DFT results

crystal	symmetry	case	functional	remark	mean electron effective mass [electron masses]	experiment
monoclinic Mg2GeSnO6	#9	+1% biaxial strain in the (100) plane	r²SCAN+D3(BJ)	-	0.39	-
rhombohedral ordered Cd0.6Zn0.4S	#160	-1% uniaxial strain along [11-20]	DFT (PBE)	-	0.14	-
cubic K3Bi (potassium bismuthide)	#225	at 2 GPa	DFT (PBEsol)	-	0.09	-
tetragonal tungstic oxide	#130	-1.5% uniaxial strain along [110]	DFT (PBEsol)	doubtful	0.27	unstrained WO3 (P21/c): electron mass = 0.9 m_e (298 K, approximate value)